When Ge1 Ta1 W2 in P4/mmm is calculated with DFT-r2SCAN, the density is 16.09 g/cm³, the energy above competing phases is 113 meV/atom, the cohesive energy is 7.00 eV/atom and the states at Fermi level is 0.33 per eV per atom.